Computed values

Calculations on La₂RhNiB₂N₂ [P4̄m2, no. 115] with HISS+SOC yield a DOS near E_F (about ±0.2 eV) of 0.197 states/eV per atom.
Calculations on MgIr2In [Fm-3m] with r2SCAN yield a DOS near E_F (about ±0.2 eV) of 0.263 states/eV per atom, an average band velocity magnitude at E_F of 9.803 10⁵ m/s, a direction-averaged Drude plasma frequency of 6.532 eV and a bulk resistivity × MFP, directional mean of 11.52 10⁻¹⁶ Ω m².
With WC, we obtain for LaOsSi₃ [I4mm, no. 107] (-3% (001) biaxial strain, out-of-plane dimension fixed) a DOS near E_F (about ±0.2 eV) of 0.367 states/eV per atom.
With LDA, we obtain for IrRhSn4 [P4/mmm] a DOS near E_F (about ±0.2 eV) of 0.403 states/eV per atom.
Calculations on TaNbCo3Cu [R3m] (+3% biaxial strain in the (0001) plane) with LDA (VWN) yield a DOS near E_F (about ±0.2 eV) of 1.164 states/eV per atom.
With SCAN+rVV10, we obtain for Pt2CuIn [Fm-3m] a DOS near E_F (about ±0.2 eV) of 0.428 states/eV per atom, an average band velocity magnitude at E_F of 7.567 10⁵ m/s and an E − E(I4/mmm) of 109.6 meV per atom.
With r2SCAN+SOC, we obtain for PdNi [Pm-3m] a DOS near E_F (about ±0.2 eV) of 0.981 states/eV per atom, a maximum site-projected spin moment of 0.914 μ_B and a largest magnitude of the atomic orbital moment μ_L of 0.077 μ_B.
Calculations on SrLaAg₂Si₂ [P3̄m1, no. 164] with HSE06 yield a DOS near E_F (about ±0.2 eV) of 0.370 states/eV per atom.
Calculations on NiMgGe [P4/nmm, no. 129] with SG4 yield a DOS near E_F (about ±0.2 eV) of 0.581 states/eV per atom.
Calculations on CuPt₄ [I4/m, no. 87] (+1.6% (001) biaxial strain, out-of-plane dimension fixed) with r2SCAN+SOC yield a DOS near E_F (about ±0.2 eV) of 1.092 states/eV per atom, an E(ε) − E(0) of 11.44 meV per atom and an average of the two in-plane principal stresses (tension taken as positive) of 7.565 GPa.
With PBEsol, we obtain for VRh₂Ni [P4/mmm, no. 123] (at the lattice parameters of TiRh₂Ni) a DOS near E_F (about ±0.2 eV) of 1.012 states/eV per atom, an average band velocity magnitude at E_F of 2.555 10⁵ m/s and a maximum site-projected spin moment of 0.000 μ_B.
Calculations on CoNiB2 [Amm2] (at 12 GPa) with HSE06 yield a DOS near E_F (about ±0.2 eV) of 0.308 states/eV per atom and an average band velocity magnitude at E_F of 5.301 10⁵ m/s.
With rSCAN, we obtain for Zr₃O [R3̄c, no. 167] a DOS near E_F (about ±0.2 eV) of 0.380 states/eV per atom.
Calculations on ThSi2-type YSi2 [I41/amd] (+1.5% biaxial strain in the (001) plane) with PBEsol yield a DOS near E_F (about ±0.2 eV) of 0.448 states/eV per atom, an E(ε) − E(0) of 2.079 meV per atom and an average of the two in-plane principal stresses (tension taken as positive) of 1.317 GPa.
With rVV10, we obtain for Nb₃Se₂Te₄ [P3m1, no. 156] (pressurized to 1 GPa) a DOS near E_F (about ±0.2 eV) of 1.073 states/eV per atom.
With WC, we obtain for MgScRh [I4mm, no. 107] (remark: doubtful) a DOS near E_F (about ±0.2 eV) of 0.321 states/eV per atom and an average band velocity magnitude at E_F of 2.547 10⁵ m/s.